First-principles data

Formula, Symmetry, System, Theory, Remark, Result
MoVC, #156, "(112̄0) biaxial strain, ε = -1%", DFT (PBE), -, density of states within about 0.2 eV of the Fermi energy 0.479 states/eV per atom; Fermi-surface average of vF 4.629 10⁵ m/s; ΔE vs. the undeformed cell 4.166 meV atom⁻¹; mean biaxial stress (tension positive) -5.651 GPa
WMo5, P4/mmm, -2.4% uniaxial strain along [001], DFT-LDA, -, density of states within about 0.2 eV of the Fermi energy 0.583 states/eV per atom; ΔE vs. the undeformed cell 12.33 meV atom⁻¹; uniaxial stress σ (positive in tension) -11.01 GPa
HfNbGe2Si2, C2, -, DFT (PBE), -, density of states within about 0.2 eV of the Fermi energy 0.286 states/eV per atom
HfZr2TiN4, C2/m, +1% uniaxial strain along [001], rev-vdW-DF2, -, density of states within about 0.2 eV of the Fermi energy 0.382 states/eV per atom
MoZrN₂, #166, -, rSCAN, -, density of states within about 0.2 eV of the Fermi energy 0.512 states/eV per atom; Fermi-surface average of vF 4.881 10⁵ m/s
FeNbSe4, P-6m2, -0.75% uniaxial strain along [11-20], DFT-LDA, -, density of states within about 0.2 eV of the Fermi energy 0.718 states/eV per atom; DOS spin polarization near EF -16.21 %; max. atomic spin moment ms 1.478 μ_B
Mg3HgSe2Te2, Pmmm, -, DFT (PBE), doubtful, density of states within about 0.2 eV of the Fermi energy 0.161 states/eV per atom
NiAgCu2, P2, +3% biaxial strain in the (001) plane, r2SCAN meta-GGA, -, density of states within about 0.2 eV of the Fermi energy 0.501 states/eV per atom
In₃CuNi, #156, -1% [11̄00] uniaxial strain, DFT (PBEsol), -, density of states within about 0.2 eV of the Fermi energy 0.227 states/eV per atom; ΔE vs. the undeformed cell 0.626 meV atom⁻¹; uniaxial stress σ (positive in tension) -1.021 GPa
Ge₂SbGaTe₅, #156, "(0001) biaxial strain, ε = -3%", DFT (PBE), doubtful, density of states within about 0.2 eV of the Fermi energy 0.353 states/eV per atom
TaW3Mo2, Cm, -3% uniaxial strain along [010], DFT (PBEsol), -, density of states within about 0.2 eV of the Fermi energy 0.414 states/eV per atom; ΔE vs. the undeformed cell 15.97 meV atom⁻¹; uniaxial stress σ (positive in tension) -10.56 GPa
TaS₂, -, "two-dimensional crystal, under an in-plane biaxial strain of +1.5%", WC, -, density of states within about 0.2 eV of the Fermi energy 0.763 states/eV per atom; ΔE vs. the undeformed cell 6.681 meV atom⁻¹; avg. in-plane σ2D (tension > 0) 2.327 N/m
Te, #221, -2% [110] uniaxial strain, DFT-LDA, -, density of states within about 0.2 eV of the Fermi energy 0.591 states/eV per atom; Fermi-surface average of vF 15.16 10⁵ m/s
TaHf, #123, -, DFT-LDA, -, density of states within about 0.2 eV of the Fermi energy 1.410 states/eV per atom
Mo₃LiO₄, #65, at 20 GPa, r2SCAN meta-GGA, -, density of states within about 0.2 eV of the Fermi energy 0.420 states/eV per atom
BaCaPd4Sb4, I4/mmm, on the lattice of BaCaPd4As4, DFT-LDA, -, density of states within about 0.2 eV of the Fermi energy 0.304 states/eV per atom